{"formula": "cubic Y2O3", "case": "Ge_Y-Al_Y complex, charge +1, C1 symmetry", "xc": "r2SCAN", "mean separation of the defect's aluminum atom from 2 neighbouring oxygen atoms [Å]": 1.856, "total spin moment m_spin [Bohr magnetons]": 0}